At the r2SCAN+rVV10 shifted to the HSE06 gap level, C16H10CuN12 (P-1) shows an index of refraction at 44° to the a-axis for a wavelength of 589 nm of 1.61, a real part of the refractive index at 589 nm with the electric field 46° off the b axis of 1.90 and a n at 589 nm along the indicatrix axis 41° from the crystallographic c axis of 2.04. According to r2SCAN shifted to the HSE06 gap, NiFeTi2Sb2 (R3m) has a real part of the refractive index at 589 nm with the electric field perpendicular to c of 6.68 and a n_c(589 nm) of 6.75. According to r2SCAN shifted to the HSE06 gap, AgNd4LiO8 (Cmmm) has a refractive index n_a at 589 nm of 2.34, a RI at 589 nm (along b) of 2.00 and a n_c(589 nm) of 2.34. At the r2SCAN+rVV10 shifted to the HSE06 gap level, NpCu2Sr2Se5 (C2/m) shows a n at 589 nm along the indicatrix axis 13° from the crystallographic c axis of 2.56, a real part of the refractive index at 589 nm with the electric field 5° off the b axis of 2.77 and an index of refraction at 39° to the a-axis for a wavelength of 589 nm of 2.91. At the r2SCAN+rVV10 shifted to the HSE06 gap level, AlBa2LiS4 (P2_1/m) shows a RI at 589 nm (along b) of 2.17, a refractive index at 589 nm nearly normal to the bc plane of 2.21 and a n at 589 nm along the indicatrix axis 8° from the crystallographic c axis of 2.21. According to r2SCAN+rVV10 shifted to the HSE06 gap, C3H9IN6O (P-1) has an index of refraction at 61° to the a-axis for a wavelength of 589 nm of 1.59, a real part of the refractive index at 589 nm with the electric field 26° off the b axis of 1.90 and a n at 589 nm along the indicatrix axis 35° from the crystallographic c axis of 1.93. According to r2SCAN shifted to the HSE06 gap, ThAl2Ba3O8 (P-3m1) has a real part of the refractive index at 589 nm with the electric field perpendicular to c of 1.86 and a n_c(589 nm) of 1.92. At the r2SCAN shifted to the HSE06 gap+SOC level, BaTl2P4O12 (I-4) shows a real part of the refractive index at 589 nm with the electric field perpendicular to c of 1.72 and a n_c(589 nm) of 1.75. According to r2SCAN+U+rVV10 shifted to the HSE06 gap, KNaWBr6 (P-31c) has a real part of the refractive index at 589 nm with the electric field perpendicular to c of 2.11 and a n_c(589 nm) of 1.97. At the r2SCAN shifted to the HSE06 gap level, Ta2CaSr3O9 (P2_1/c) shows an index of refraction at 12° to the a-axis for a wavelength of 589 nm of 1.98, a RI at 589 nm (along b) of 2.00 and a n at 589 nm along the indicatrix axis 12° from the crystallographic c axis of 2.00. According to r2SCAN+rVV10 shifted to the HSE06 gap, Tl2CN2 (P-1) has a n(589 nm, E nearly ⊥ ac) of 2.65, a n at 589 nm along the indicatrix axis 23° from the crystallographic c axis of 2.74 and an index of refraction at 15° to the a-axis for a wavelength of 589 nm of 3.39. According to r2SCAN+U shifted to the HSE06 gap, KCrCO7P (P2_1) has an index of refraction at 32° to the a-axis for a wavelength of 589 nm of 1.80, a RI at 589 nm (along b) of 2.09 and a n at 589 nm along the indicatrix axis 41° from the crystallographic c axis of 2.13. According to r2SCAN+U+rVV10 shifted to the HSE06 gap, MnCuNa2Br6 (P1) has a real part of the refractive index at 589 nm with the electric field 38° off the b axis of 1.85, an index of refraction at 50° to the a-axis for a wavelength of 589 nm of 1.97 and an index of refraction at 41° to the a-axis for a wavelength of 589 nm of 2.12. At the r2SCAN+U+rVV10 shifted to the HSE06 gap level, CoMgRbCl5 (C2/c) shows an index of refraction at 11° to the a-axis for a wavelength of 589 nm of 1.68, a RI at 589 nm (along b) of 1.70 and a n at 589 nm along the indicatrix axis 32° from the crystallographic c axis of 1.71. According to r2SCAN shifted to the HSE06 gap+SOC, TlY(CO3)2 (C2/c) has a n at 589 nm along the indicatrix axis 20° from the crystallographic c axis of 1.76, a RI at 589 nm (along b) of 1.85 and an index of refraction at 41° to the a-axis for a wavelength of 589 nm of 1.90. According to r2SCAN+rVV10 shifted to the HSE06 gap, Rb3LiNp2S6 (C2/m) has a refractive index along c* at a wavelength of 589 nm of 2.14, an index of refraction at 31° to the a-axis for a wavelength of 589 nm of 2.32 and a real part of the refractive index at 589 nm with the electric field 31° off the b axis of 2.38. At the r2SCAN shifted to the HSE06 gap level, Sr2P6O17 (P2_1) shows a RI at 589 nm (along b) of 1.59, a n at 589 nm along the indicatrix axis 31° from the crystallographic c axis of 1.60 and an index of refraction at 47° to the a-axis for a wavelength of 589 nm of 1.60. According to r2SCAN shifted to the HSE06 gap, Zr3LaF15 (R3m) has a real part of the refractive index at 589 nm with the electric field perpendicular to c of 1.54 and a n_c(589 nm) of 1.55. At the r2SCAN+U shifted to the HSE06 gap level, Mo2CrTlO8 (P-3m1) shows a real part of the refractive index at 589 nm with the electric field perpendicular to c of 2.06 and a n_c(589 nm) of 2.05. At the r2SCAN shifted to the HSE06 gap level, BaInBO3F2 (P6_3/m) shows a real part of the refractive index at 589 nm with the electric field perpendicular to c of 1.73 and a n_c(589 nm) of 1.67. At the r2SCAN+U+rVV10 shifted to the HSE06 gap level, Li2Co(CO3)2·4H2O (C2/c) shows a RI at 589 nm (along b) of 1.53, an index of refraction at 37° to the a-axis for a wavelength of 589 nm of 1.59 and a n at 589 nm along the indicatrix axis 24° from the crystallographic c axis of 1.65. At the r2SCAN shifted to the HSE06 gap level, Ba2UO10P2 (P-1) shows an index of refraction at 50° to the a-axis for a wavelength of 589 nm of 1.72, a n at 589 nm along the indicatrix axis 38° from the crystallographic c axis of 1.73 and a real part of the refractive index at 589 nm with the electric field 25° off the b axis of 1.79. According to r2SCAN shifted to the HSE06 gap, RbLi6BiO6 (R-3m) has a real part of the refractive index at 589 nm with the electric field perpendicular to c of 1.91 and a n_c(589 nm) of 1.87. At the r2SCAN+rVV10 shifted to the HSE06 gap level, FeCaBaSe3 (Cmcm) shows a refractive index n_a at 589 nm of 2.47, a RI at 589 nm (along b) of 2.52 and a n_c(589 nm) of 2.40. At the r2SCAN+rVV10 shifted to the HSE06 gap level, C2H6N4S (P-1) shows a real part of the refractive index at 589 nm with the electric field 22° off the b axis of 1.68, a n at 589 nm along the indicatrix axis 15° from the crystallographic c axis of 1.73 and an index of refraction at 37° to the a-axis for a wavelength of 589 nm of 1.87. At the r2SCAN+U+rVV10 shifted to the HSE06 gap level, SnCrInCl6 (P312) shows a real part of the refractive index at 589 nm with the electric field perpendicular to c of 2.39 and a n_c(589 nm) of 2.37. According to r2SCAN+rVV10 shifted to the HSE06 gap, Tl2K3CsBr6 (C2/m) has a n at 589 nm along the indicatrix axis 48° from the crystallographic c axis of 1.84, a RI at 589 nm (along b) of 1.84 and an index of refraction at 34° to the a-axis for a wavelength of 589 nm of 1.86. At the r2SCAN+U shifted to the HSE06 gap level, CeCrB2O6 (R-3) shows a real part of the refractive index at 589 nm with the electric field perpendicular to c of 1.89 and a n_c(589 nm) of 1.82. At the r2SCAN shifted to the HSE06 gap level, Li2CuO2 (Immm) shows a refractive index n_a at 589 nm of 2.01, a RI at 589 nm (along b) of 1.75 and a n_c(589 nm) of 1.95. At the r2SCAN shifted to the HSE06 gap+SOC level, InRbI4 (R3c) shows a real part of the refractive index at 589 nm with the electric field perpendicular to c of 2.06 and a n_c(589 nm) of 2.04. According to r2SCAN+rVV10 shifted to the HSE06 gap, Bi3Ba10Sb3 (P-62m) has a real part of the refractive index at 589 nm with the electric field perpendicular to c of 3.79 and a n_c(589 nm) of 3.76. According to r2SCAN+rVV10 shifted to the HSE06 gap, C18H11F (P2_1) has an index of refraction at 17° to the a-axis for a wavelength of 589 nm of 1.68, a RI at 589 nm (along b) of 2.18 and a n at 589 nm along the indicatrix axis 26° from the crystallographic c axis of 3.43.